Within DFT-r2SCAN, crystalline GaAs (F-43m) containing 6.25 Mg_Ga impurities per hundred Ga sites (1.4×10²¹ cm⁻³) (periodic array of neutral dopants, at the undoped r2SCAN lattice) is found to have a mean lattice strain Δa/a on cell relaxation of 0.311 % and a relative change in lattice parameter per unit dopant concentration of 2.27 Å^3.
Mg-doped InP (F-43m, 6.1×10²⁰ cm⁻³, 3.12% of In sites substituted) (periodic array of neutral dopants, at the undoped r2SCAN+rVV10 lattice) was studied in DFT-r2SCAN (remark: not checked against measurements), where its mean lattice strain Δa/a on cell relaxation equals -0.075 %, its relative change in lattice parameter per unit dopant concentration equals -1.23 Å^3 and its calculated shift in band-gap energy when only the dopants' lattice strain is included equals 0.013 eV.
bulk ZnO (P63mc) in which molybdenum occupies 2.78% of the zinc positions (impurity density 1.2×10²¹ cm⁻³) (periodic array of neutral dopants, at the undoped r2SCAN lattice, site symmetry 3m) was studied in DFT-r2SCAN (remark: not checked against measurements), where its mean lattice strain Δa/a on cell relaxation equals 0.426 %, its fractional change in the c lattice constant if the supercell were relaxed equals -0.060 %, its fractional change in lattice spacing normal to c if the supercell were relaxed equals 0.670 %, its relative change in lattice parameter per unit dopant concentration equals 3.63 Å^3 and its calculated shift in band-gap energy when only the dopants' lattice strain is included equals -0.010 eV.
GaAs (F-43m) with Zn on 3.7% of the Ga sites (8.1×10²⁰ cm⁻³) (periodic array of neutral dopants, at the undoped r2SCAN lattice) was studied in DFT-r2SCAN, where its mean lattice strain Δa/a on cell relaxation equals -0.045 % and its relative change in lattice parameter per unit dopant concentration equals -0.55 Å^3.
Within DFT-r2SCAN, InGaZnO$_{4}$:H (R3m, 2.78% substitution on the O site, [H] = 1.4×10²¹ cm⁻³) (crystal with Ga and Zn in separate layers, periodic array of neutral dopants, site beside 1 Ga and 3 Zn, at the undoped r2SCAN lattice, site symmetry m) (remark: not checked against measurements) is found to have a mean lattice strain Δa/a on cell relaxation of 0.147 %, a fractional change in the c lattice constant if the supercell were relaxed of 0.598 %, a fractional change in lattice spacing normal to c if the supercell were relaxed of -0.079 %, a relative change in lattice parameter per unit dopant concentration of 1.08 Å^3 and a calculated shift in band-gap energy when only the dopants' lattice strain is included of -0.028 eV.
4H-SiC:Ga (P63mc, [Ga] = 1.3×10²¹ cm⁻³, 2.78% of C sites) (periodic array of neutral dopants, site beside 4 Si (hexagonal), at the undoped r2SCAN lattice, site symmetry 3m) was studied in DFT-r2SCAN (remark: not checked against measurements; another form is close in energy, and other methods may prefer it), where its mean lattice strain Δa/a on cell relaxation equals 0.759 %, its fractional change in the c lattice constant if the supercell were relaxed equals 0.982 %, its fractional change in lattice spacing normal to c if the supercell were relaxed equals 0.648 %, its relative change in lattice parameter per unit dopant concentration equals 5.65 Å^3 and its calculated shift in band-gap energy when only the dopants' lattice strain is included equals -0.016 eV.
InGaZnO4 (R3m) with Hf on 6.25% of the Zn sites (7.7×10²⁰ cm⁻³) (crystal with Ga and Zn in separate layers, periodic array of neutral dopants, at the undoped r2SCAN lattice) was studied in DFT-r2SCAN (remark: not checked against measurements), where its mean lattice strain Δa/a on cell relaxation equals 0.383 %, its fractional change in the c lattice constant if the supercell were relaxed equals 0.558 %, its fractional change in lattice spacing normal to c if the supercell were relaxed equals 0.295 %, its relative change in lattice parameter per unit dopant concentration equals 4.99 Å^3 and its calculated shift in band-gap energy when only the dopants' lattice strain is included equals -0.049 eV.
Sn-doped SiGe (F-43m, 3.7×10²⁰ cm⁻³, 1.56% of Ge sites substituted) (ordered alloy, periodic array of neutral dopants, at the undoped r2SCAN lattice) was studied in DFT-r2SCAN (remark: not checked against measurements), where its mean lattice strain Δa/a on cell relaxation equals 0.130 %, its relative change in lattice parameter per unit dopant concentration equals 3.54 Å^3 and its calculated shift in band-gap energy when only the dopants' lattice strain is included equals 0.006 eV.
Within DFT-r2SCAN, Cl-doped In$_{2}$O$_{3}$ (Ia-3, 9.5×10²⁰ cm⁻³, 2.08% of O sites substituted) (periodic array of neutral dopants, at the undoped r2SCAN lattice) (remark: not checked against measurements) is found to have a mean lattice strain Δa/a on cell relaxation of 0.551 %, a relative change in lattice parameter per unit dopant concentration of 5.77 Å^3 and a calculated shift in band-gap energy when only the dopants' lattice strain is included of -0.094 eV.
Within DFT-r2SCAN, InAs (F-43m) with Si on 3.7% of the In sites (6.6×10²⁰ cm⁻³) (periodic array of neutral dopants, at the undoped r2SCAN+rVV10 lattice) (remark: not checked against measurements; rough, as the carriers share unlike valleys) is found to have a mean lattice strain Δa/a on cell relaxation of -0.162 %, a relative change in lattice parameter per unit dopant concentration of -2.47 Å^3 and a calculated shift in band-gap energy when only the dopants' lattice strain is included of 0.027 eV.
ZnO (P63mc) with Al on 2.78% of the Zn sites (1.2×10²¹ cm⁻³) (periodic array of neutral dopants, at the undoped r2SCAN lattice) was studied in DFT-r2SCAN (remark: not checked against measurements), where its mean lattice strain Δa/a on cell relaxation equals -0.022 %, its fractional change in the c lattice constant if the supercell were relaxed equals 0.074 %, its fractional change in lattice spacing normal to c if the supercell were relaxed equals -0.070 %, its relative change in lattice parameter per unit dopant concentration equals -0.19 Å^3 and its calculated shift in band-gap energy when only the dopants' lattice strain is included equals -0.001 eV.
Within DFT-r2SCAN, Si (Fd-3m) with Ga on 0.781% of the Si sites (3.9×10²⁰ cm⁻³) (periodic array of neutral dopants, at the undoped r2SCAN lattice) is found to have a mean lattice strain Δa/a on cell relaxation of 0.036 % and a relative change in lattice parameter per unit dopant concentration of 0.93 Å^3.